Q: What does DFT (r2SCAN) give for Ac4Cl16CsK3 (#166)?
A: The formation energy referenced to the Fd-3m phases of KAcCl4 and CsAcCl4 is -0.206 meV per atom.